Computed values

compound, symmetry, method, result
Ga2Al8P4Sb5As, C2, HSE06, "crystallographic density D_x 3.897 g/cc; mean nearest-neighbour distance 2.479 angstrom; a-axis length 5.824 angstrom; cell length b 29.22 angstrom; lattice parameter c 5.823 angstrom; ∠(a, c) of the conventional cell 90.04 deg"
Zn4SeTeS2, "Cm, no. 8", PBEsol, "crystallographic density D_x 5.003 g/cc; mean nearest-neighbour distance 2.381 angstrom; a-axis length 14.69 angstrom; cell length b 3.968 angstrom; lattice parameter c 6.847 angstrom; ∠(a, c) of the conventional cell 117.7 deg"
OsRuFe2P4, Pm, r2SCAN, "crystallographic density D_x 8.840 g/cc; mean nearest-neighbour distance 2.228 angstrom; a-axis length 5.350 angstrom; cell length b 3.095 angstrom; lattice parameter c 5.978 angstrom; ∠(a, c) of the conventional cell 90.25 deg"
SnGe2Si3C2, "Cm, no. 8", r2SCAN, "crystallographic density D_x 4.563 g/cc; mean nearest-neighbour distance 2.162 angstrom; a-axis length 7.300 angstrom; cell length b 7.170 angstrom; lattice parameter c 10.97 angstrom; ∠(a, c) of the conventional cell 109.4 deg"
Sn2FeBa3O9, "P-3m1, no. 164", r2SCAN, crystallographic density D_x 6.963 g/cc; mean nearest-neighbour distance 2.175 angstrom; a-axis length 5.755 angstrom; lattice parameter c 7.061 angstrom; average distance from Ba to its 12 nearest neighbors 2.880 angstrom
BiCaO3, "R-3, no. 148", PBEsol, crystallographic density D_x 6.570 g/cc; mean nearest-neighbour distance 2.187 angstrom; a-axis length 5.931 angstrom; lattice parameter c 14.79 angstrom; average distance from Ca to its 6 nearest neighbors 2.414 angstrom
Zr4N4BrClI2, "Fmm2, no. 42", HSE06+D3, crystallographic density D_x 4.771 g/cc; mean nearest-neighbour distance 2.364 angstrom; a-axis length 7.281 angstrom; cell length b 8.188 angstrom; lattice parameter c 18.45 angstrom; average distance from Br to its 2 nearest neighbors 2.773 angstrom
Nb2YLaO8, "I-4, no. 82", r2SCAN, crystallographic density D_x 5.664 g/cc; mean nearest-neighbour distance 1.963 angstrom; a-axis length 5.304 angstrom; lattice parameter c 11.29 angstrom; average distance from La to its 8 nearest neighbors 2.476 angstrom; average distance from Y to its 8 nearest neighbors 2.389 angstrom
TaNb3Ru, Cm, r2SCAN, crystallographic density D_x 10.97 g/cc; mean nearest-neighbour distance 2.753 angstrom; average distance from Nb to its 8 nearest neighbors 2.811 angstrom; average distance from Ta to its 8 nearest neighbors 2.806 angstrom
Nb2LiKO6, "R3, no. 146", PBEsol, crystallographic density D_x 4.390 g/cc; mean nearest-neighbour distance 1.982 angstrom; a-axis length 5.548 angstrom; lattice parameter c 13.96 angstrom; average distance from Li to its 6 nearest neighbors 2.363 angstrom; average distance from K to its 6 nearest neighbors 2.691 angstrom
Bi5Sb3S12, "Pm, no. 6", HSE06+D3, "crystallographic density D_x 5.982 g/cc; mean nearest-neighbour distance 2.573 angstrom; a-axis length 11.12 angstrom; cell length b 3.913 angstrom; lattice parameter c 11.46 angstrom; ∠(a, c) of the conventional cell 90.35 deg"